DFT results

NaCl-type lanthanum monoselenide, at the r2SCAN equilibrium geometry / r2SCAN + Boltzmann transport with a constant mean free path (remark: this method missed its lab check; without dispersion, so weakly bound layers or chains may lie too far apart) / ordinary Hall coefficient R0 in the weak-field limit at 295 K (negative for electron-like carriers): -2.87 ×10⁻¹⁰ m³/C